Simulation summary

La3Al2 (Immm) by r²SCAN => main component Vzz of the EFG tensor at Al 1.00 ×10²¹ V/m², Al-site field-gradient asymmetry parameter 0.54, modulus of the aluminum nuclear quadrupole coupling e²Qq/h 3.54 MHz, highest pure quadrupole resonance frequency of aluminum 1.01 MHz
Cu2Si (C2/m, No. 12) by r²SCAN => main component Vzz of the EFG tensor at Si -2.57 ×10²¹ V/m², Si-site field-gradient asymmetry parameter 0.23
AgCuIrMg3Y3 (P-6, No. 174) by r²SCAN => main component Vzz of the EFG tensor at Y 4.57 ×10²¹ V/m², Y-site field-gradient asymmetry parameter 0.57, main component Vzz of the EFG tensor at Mg -0.66 ×10²¹ V/m², Mg-site field-gradient asymmetry parameter 0.36, modulus of the magnesium nuclear quadrupole coupling e²Qq/h 3.16 MHz, highest pure quadrupole resonance frequency of magnesium 0.925 MHz
UK2Cs3O6 (C2/m, No. 12) by r²SCAN => main component Vzz of the EFG tensor at K 3.78 ×10²¹ V/m², K-site field-gradient asymmetry parameter 0.27, modulus of the potassium nuclear quadrupole coupling e²Qq/h 5.51 MHz, highest pure quadrupole resonance frequency of potassium 2.79 MHz
Ga4Mg2Sc3 (C2/m, No. 12) by r²SCAN => main component Vzz of the EFG tensor at Mg 1.63 ×10²¹ V/m², Mg-site field-gradient asymmetry parameter 0.34, modulus of the magnesium nuclear quadrupole coupling e²Qq/h 7.85 MHz, highest pure quadrupole resonance frequency of magnesium 2.30 MHz
Co2Yb3H12 (P-3m1, No. 164) by r²SCAN => main component Vzz of the EFG tensor at Co 0.71 ×10²¹ V/m², Co-site field-gradient asymmetry parameter 0.00, modulus of the cobalt nuclear quadrupole coupling e²Qq/h 7.22 MHz, highest pure quadrupole resonance frequency of cobalt 1.55 MHz
AlCuTeS (Cc, No. 9) by r²SCAN => main component Vzz of the EFG tensor at Cu 1.91 ×10²¹ V/m², Cu-site field-gradient asymmetry parameter 0.83, modulus of the copper nuclear quadrupole coupling e²Qq/h 10.2 MHz, highest pure quadrupole resonance frequency of copper 5.64 MHz, main component Vzz of the EFG tensor at Al -0.53 ×10²¹ V/m², Al-site field-gradient asymmetry parameter 0.23
Sn3Ni5Ca (Cmcm, No. 63) by r²SCAN => main component Vzz of the EFG tensor at Ca 1.87 ×10²¹ V/m², Ca-site field-gradient asymmetry parameter 0.37, modulus of the calcium nuclear quadrupole coupling e²Qq/h 1.85 MHz, highest pure quadrupole resonance frequency of calcium 0.390 MHz
Au6Ag2Pt (C2/m, No. 12) by r²SCAN => main component Vzz of the EFG tensor at Ag -2.42 ×10²¹ V/m², Ag-site field-gradient asymmetry parameter 0.42
BaAu2Ge2 (I4/mmm) by r²SCAN => main component Vzz of the EFG tensor at Ba -1.22 ×10²¹ V/m², Ba-site field-gradient asymmetry parameter 0.00, modulus of the barium nuclear quadrupole coupling e²Qq/h 6.96 MHz, highest pure quadrupole resonance frequency of barium 3.48 MHz, main component Vzz of the EFG tensor at Ge 5.35 ×10²¹ V/m², Ge-site field-gradient asymmetry parameter 0.00
Cu2Ni3 (R-3m, No. 166) by r²SCAN => main component Vzz of the EFG tensor at Cu -0.17 ×10²¹ V/m², Cu-site field-gradient asymmetry parameter 0.00, modulus of the copper nuclear quadrupole coupling e²Qq/h 0.886 MHz, highest pure quadrupole resonance frequency of copper 0.443 MHz
α-BaHfP2O8 by r²SCAN => main component Vzz of the EFG tensor at Ba -7.33 ×10²¹ V/m², Ba-site field-gradient asymmetry parameter 0.24, modulus of the barium nuclear quadrupole coupling e²Qq/h 41.8 MHz, highest pure quadrupole resonance frequency of barium 21.1 MHz, main component Vzz of the EFG tensor at Hf -15.6 ×10²¹ V/m², Hf-site field-gradient asymmetry parameter 0.39